hexagonal Na3Sb, (0001)-plane biaxial strain: -1% by r2SCAN → εzz (z normal to the (0001) plane) 0.099 %
trigonal BeZn2S2Se in P3m1, no. 156, (0001)-plane biaxial strain: +3% by PBEsol → εzz (z normal to the (0001) plane) -1.673 %
rhombohedral Ta2NbN3 in R32, no. 155, (0001)-plane biaxial strain: +2.4% by r2SCAN → εzz (z normal to the (0001) plane) -0.772 %
wurtzite AlN in P63mc, no. 186, (0001)-plane biaxial strain: +2% by PBEsol → εzz (z normal to the (0001) plane) -1.308 %
AlB2-type YB2 in P6/mmm, -1.2% biaxial strain in the (0001) plane by PBEsol → εzz (z normal to the (0001) plane) 0.582 %
trigonal ordered Sc0.5Ga0.5N in P3m1, no. 156, (0001)-plane biaxial strain: -1.5% by PBEsol → εzz (z normal to the (0001) plane) 1.739 %
rhombohedral AlBN2 in R3m, no. 160, (0001)-plane biaxial strain: +1.6% by PBEsol → εzz (z normal to the (0001) plane) -0.477 %
rhombohedral ordered ZnS0.5Te0.5 in R3m, no. 160, (0001)-plane biaxial strain: +1.5% by PBEsol → εzz (z normal to the (0001) plane) -0.913 %
trigonal GaBP2 in P3m1, no. 156, (0001)-plane biaxial strain: +2% by PBEsol → εzz (z normal to the (0001) plane) -0.519 %
rhombohedral ordered In0.5Al0.5N in R-3m, no. 166, (0001)-plane biaxial strain: +2% by PBEsol → εzz (z normal to the (0001) plane) -0.788 %
hexagonal BN in P-6m2, no. 187, (0001)-plane biaxial strain: -1.5% by rev-vdW-DF2 → εzz (z normal to the (0001) plane) -0.062 %
trigonal InAlPAs in P3m1, no. 156, (0001)-plane biaxial strain: -1.2% by PBEsol → εzz (z normal to the (0001) plane) 0.641 %
wurtzite ZnS in P63mc, no. 186, (0001)-plane biaxial strain: -1% by PBEsol → εzz (z normal to the (0001) plane) 0.640 %
trigonal ordered Ge0.25Si0.75 in P3m1, no. 156, (0001)-plane biaxial strain: +1.6% by PBEsol → εzz (z normal to the (0001) plane) -0.519 %
Ba2N in R-3m, -1.2% biaxial strain in the (0001) plane by r2SCAN → εzz (z normal to the (0001) plane) 0.337 %
rhombohedral Ba2NH in R-3m, no. 166, (0001)-plane biaxial strain: -1% by PBEsol → εzz (z normal to the (0001) plane) 0.707 %
Ti2AlN MAX phase, (0001)-plane biaxial strain: -2% by PBEsol → εzz (z normal to the (0001) plane) 1.242 %
hexagonal ordered Si0.5Ge0.5 in P-6m2, no. 187, (0001)-plane biaxial strain: +1.2% by r2SCAN → εzz (z normal to the (0001) plane) -0.286 %
trigonal Pt2Ga3 in P-3m1, no. 164, (0001)-plane biaxial strain: +1.5% by PBEsol → εzz (z normal to the (0001) plane) -1.454 %
AlB2-type TiB2 in P6/mmm, no. 191, (0001)-plane biaxial strain: -1% by PBEsol → εzz (z normal to the (0001) plane) 0.472 %
wurtzite BeO, (0001)-plane biaxial strain: -0.5% by PBEsol → εzz (z normal to the (0001) plane) 0.191 %
anti-CdI2-type Ta2C, (0001)-plane biaxial strain: -3.6% by PBEsol → εzz (z normal to the (0001) plane) 2.165 %
brucite-type H2CdO2, (0001)-plane biaxial strain: -1% by PBE+D3(BJ) → εzz (z normal to the (0001) plane) 0.844 %
hexagonal ordered Si0.5Sn0.5 in P-6m2, no. 187, (0001)-plane biaxial strain: -0.8% by r2SCAN → εzz (z normal to the (0001) plane) 0.255 %
wurtzite GaN, (0001)-plane biaxial strain: +0.75% by PBEsol (remark: doubtful) → εzz (z normal to the (0001) plane) -0.384 %
TiP-type ZrAs, (0001)-plane biaxial strain: +2% by PBEsol → εzz (z normal to the (0001) plane) -1.812 %
rhombohedral NaYSe2 in R-3m, no. 166, (0001)-plane biaxial strain: -0.8% by PBEsol → εzz (z normal to the (0001) plane) 0.631 %
trigonal GaAl2NP2 in P3m1, no. 156, (0001)-plane biaxial strain: -0.75% by r2SCAN → εzz (z normal to the (0001) plane) 0.348 %
graphite (C) in P63/mmc, +2.4% biaxial strain in the (0001) plane by rev-vdW-DF2 → εzz (z normal to the (0001) plane) 0.409 %
rhombohedral Al4C3 in R-3m, no. 166, (0001)-plane biaxial strain: +1% by PBEsol → εzz (z normal to the (0001) plane) -0.292 %
rhombohedral LaAlO3 in R-3c, -0.5% biaxial strain in the (0001) plane by PBEsol → εzz (z normal to the (0001) plane) 0.239 %
trigonal ordered Ga0.5Al0.5N in P3m1, no. 156, (0001)-plane biaxial strain: +2% by PBEsol → εzz (z normal to the (0001) plane) -1.037 %